Simulation summary

Task: estimate the DFT-LDA result for Cs3RbGe2Cl6Br2 [Amm2].
Answer: directional harmonic mean hole mass ⟨1/mh*⟩⁻¹ 0.243 m0

Q: What does GGA-PBEsol give for Rb4ZnCdPbSn [Cm] (remark: doubtful: the gap is so narrow that the bands may be inverted)?
A: The directional harmonic mean hole mass ⟨1/mh*⟩⁻¹ is 0.858 m0.

Q: What does r2SCAN meta-GGA give for tetragonal GaNi2Zr2Sb [#122]?
A: The directional harmonic mean hole mass ⟨1/mh*⟩⁻¹ is 0.774 m0.

Q: What does r2SCAN meta-GGA give for 4H-AgI [#186]?
A: The directional harmonic mean hole mass ⟨1/mh*⟩⁻¹ is 0.834 m0.

Q: What does AM05 give for Na2BaSiSe4 [I-42m]?
A: The directional harmonic mean hole mass ⟨1/mh*⟩⁻¹ is 1.012 m0.

Q: What does TPSS give for monoclinic AlRbSe2 [#15]?
A: The directional harmonic mean hole mass ⟨1/mh*⟩⁻¹ is 1.431 m0 and the median ħω of optical transitions is 6.479 eV.

Q: What does r2SCAN meta-GGA give for Cu2Ga4P2Se3S [C2]?
A: The directional harmonic mean hole mass ⟨1/mh*⟩⁻¹ is 0.288 m0, the Voigt–Reuss–Hill shear modulus is 39.59 GPa, the VRH-averaged elastic modulus E is 101.6 GPa, the excess enthalpy over a mechanical mixture of I-4m2 CuGa2PSe2 and I-4m2 CuGa2PS2 is 0.421 meV per atom, the ν_VRH is 0.283 and the longitudinal sound velocity vl (polycrystalline) is 5.153 km/s.

Q: What does GGA-PBEsol give for MgAsTe2Br [C2/m] (remark: doubtful)?
A: The directional harmonic mean hole mass ⟨1/mh*⟩⁻¹ is 0.359 m0.